First-principles data

[HSE06 (partly with r2SCAN force constants) + T-matrix and Boltzmann transport] 3C-SiC in F-43m, Si-site Cd, q = +1, 2S = 3, no scattering by free electrons or holes (remark: the same calculation in r2SCAN missed its lab check on dopants that give free carriers; the defect's scattering is probably a little low; leaves out scattering by the defect's spin or reorientation; may not be converged in the phonon mesh; from a small supercell, whose images affect the defect strongly): critical defect density nc for a 10% loss of lattice thermal conductivity (LTC) at 300 K = 2e+18 per cm³, critical defect density nc for a 50% loss of lattice thermal conductivity (LTC) at 300 K = 4.6e+19 per cm³